Calculated properties

When Sr5Ag6Te2 in R-3m (wavelength: 633, thickness: 10) is calculated with r²SCAN+rVV10, from the optical spectrum, the plasma frequency of the Drude term is 3.69 eV. When YMo2Si2C in P4/mmm is calculated with r²SCAN, from the optical spectrum, the plasma frequency of the Drude term is 3.98 eV. We ran r²SCAN, from the optical spectrum on Pt3Ga in I4/mcm and found that its plasma frequency of the Drude term is 4.05 eV. We ran r²SCAN, from the optical spectrum on NbSbS2 in P63/mmc and found that its plasma frequency of the Drude term is 5.25 eV.